[r2SCAN with HSE06 band edges] Si2ON2 [Cmc21], La on Si's site (remark: the carriers may be the host's own; this method missed its lab check on levels): 0–0 transition energy for electron capture starting from charge state 0 = 4.56 eV, Franck-Condon shift d_FC for capture of an electron by a center of charge 0 = 1.58 eV, average phonon energy ⟨ħω⟩ for electron trapping at a defect of charge 0 = 75 meV, classical barrier for nonradiative electron capture in the 0 charge state = 1.41 eV, emission FWHM at room temperature for electron capture in charge state 0 = 0.86 eV
[BEEF-vdW on rescaled rev-vdW-DF2 geometries] inward diffusion of O at the Si-terminated Mo3Si(110) surface, the most weakly bound atom of an adsorbed layer of 4.4 O atoms/nm² (3 per cell), with the others left on the surface, from its most stable site on the surface to that up to 2.15 Å deep (remark: not checked against measurements; the saddle leads to a state with a displaced host atom): energy barrier for the entire pathway, neglecting zero-point vibrational energy = 1.78 eV
[optB88-vdW//rev-vdW-DF2] reaction Ti(N(CH3)2)* + H* → Ti* + HN(CH3)2* on Si-terminated C54-TiSi2(111) (remark: this method puts whole depositions too far uphill): surface reaction energy ΔE, each adsorbate in its own cell = 0.71 eV
[transition-state theory on rev-vdW-DF2//r2SCAN+rVV10] a-Al2O3 with a surface OH coverage of 7.2 per nm², reaction C6H6O3P* + H* → PhPO3H2 at a full inhibitor layer of phenylphosphonic acid (bound by PhPO3H2 + OH* → PC6H6O3* + H2O; 3.6 per nm²), 1.11 nm² cell (remark: r2SCAN+rVV10 missed its lab check on layers' densities and losses; one patch of a glass that a learned potential made; other bonds change too; the loss may only thin the layer; the saddle may be that of another motion; the slab has a lower form; with estimated vibrations): log10(net TOF / s⁻¹) at 150 °C, without competing reactions = -26.1, log10(net TOF / s⁻¹) at 250 °C, without competing reactions = -17.6, log10(net TOF / s⁻¹) at 350 °C, without competing reactions = -11.9, log10(net TOF / s⁻¹) at 450 °C, without competing reactions = -7.8
[HSE06 (partly with r2SCAN force constants) + T-matrix and Boltzmann transport] C [Fd-3m, #227], point defect Cl_{i}, charge -1, no free-carrier scattering, 1e20 defects/cm³ (remark: the same calculation in r2SCAN missed its lab check on dopants that give free carriers; from a small supercell, whose images affect the defect strongly): LTC at room temperature with a 20 nm boundary MFP = 60.2 W m-1 K-1, LTC at room temperature with a 100 nm boundary MFP = 152 W m-1 K-1, LTC at room temperature with a 1000 nm boundary MFP = 291 W m-1 K-1
[optB88-vdW//rev-vdW-DF2] reaction Al(CH3)ClI(a) → Al(CH3)I(a) + Cl(a) on Al-terminated γ-TiAl(110) (remark: the same calculation in rev-vdW-DF2 missed its lab check): barrier height from the adsorbed reactant to the transition state = 0.20 eV, TS energy vs. gas-phase reactant = -1.62 eV
[RPBE//rev-vdW-DF2] surface dissociation step H2(ad) → 2 H(ad) on nickel(111) (remark: not checked against measurements): surface reaction energy ΔE, each adsorbate in its own cell = -0.76 eV
[DFT (r2SCAN)] In-Ga-Zn oxide (amorphous, 4:1:1 metal atomic ratio), O atom (bonded to 2 In and 1 Zn; 3.98 Å from the defect) at an O vacancy holding one H (charge +1; as H on metal; the missing O was bonded to 4 In; nearest metals In at 2.0 Å, In at 2.3 Å, In at 2.6 Å, In at 2.6 Å and In at 3.5 Å) (remark: such values missed their lab check; a learned potential made the glass): C_Q(¹⁷O) = 5.76 MHz, η (EFG) = 0.34
[DFT (PBEsol)] OH-terminated amorphous SiO2 (4.1 OH nm⁻²), band of the O-H stretch of hydrogen-bonded OH bonded to Si (the lower in wavenumber of 2 such; one mode per cell) at the reacting site before the step O-H* + O-SiCl3* → (O)2SiCl2* + HCl (earlier: SiCl4 binds at O-H and loses Cl as HCl), 1.5 nm² cell (remark: one small patch, and a learned potential made the glass): average length of the stretching bonds = 0.997 Å
[vdW-DF2] HNMe2 adsorbed on bare Pt(111), coverage 0.94 per nm², intact (remark: the same calculation in r2SCAN+rVV10 missed its lab check): binding energy to the surface (negative if bound) = -1.15 eV
[hybrid DFT (HSE06)] monoclinic HfO2(001) slab supported on non-crystalline SiO2, O atom (bonded to 1 Si at 1.64 Å and 2 Hf at 2.00 to 2.35 Å; 3.4 Å from the defect's centre; at the interface) at an O vacancy (charge 0; 0.2 Å into the monoclinic HfO2 from the interface) in a stack (remark: one small model of the interface): oxygen partial atomic charge (IAO scheme, ground state) = -0.85 e
[PBE0-D3(BJ)/SMD//B3LYP-D4] the aqueous cleavage of the Si-Si bond of Si(SiH3)(OH)F-SiH3 (a cluster model of silicon) by HF2⁻, 3 further explicit waters, etchant at 1 mol/L, an alternative to the lowest path found, associative path (remark: this method missed its lab check): overall free-energy barrier ΔG‡ (25 °C, largest climb from the reactants or any earlier minimum) = 61.5 kJ/mol